DFT results

| Compound | System | Method | Result |
|---|---|---|---|
| Ca/Si co-doped zinc-blende Al0.75Sc0.25N (2.08% Ca and 2.08% Si, as fractions of cation sites) | stress-free, one quasi-random Al34Sc12SiCaN48 cell | r²SCAN+rVV10 | unit-cell volume per cation site 22.83 Å^3 |
| wurtzite AlN with hafnium substituted on 6.25% of cation sites and a compensating cation-vacancy concentration of 2.08% of cation sites | (0001) film at +1% biaxial strain, one quasi-random Al44Hf3N48 cell, uniform polarization reversal through the layered hexagonal structure | r²SCAN+rVV10 | transition-state cell volume normalized per cation site 19.25 Å^3; c/a at the transition state 1.396; calculated band gap (at the transition state) 3.2 eV |
| antipolar o-ZrO2 (Pbca) containing 6.25% Al and 3.12% Si on a cation basis plus compensating V_O on 1.56% of the O sublattice | stress-free, one quasi-random Zr29Al2SiO63 cell | r²SCAN+rVV10 | unit-cell volume per cation site 33.12 Å^3 |
| wurtzite Al0.75Sc0.25N with zirconium substituted on 6.25% of cation sites and a compensating cation-vacancy concentration of 2.08% of cation sites | (0001) film at -1% biaxial strain, one quasi-random Al32Sc12Zr3N48 cell, lowest unconstrained path found for polarization reversal in 48 formula units | r²SCAN+rVV10 | transition-state cell volume normalized per cation site 22.77 Å^3; c/a at the transition state 1.542; calculated band gap (at the transition state) 2.6 eV |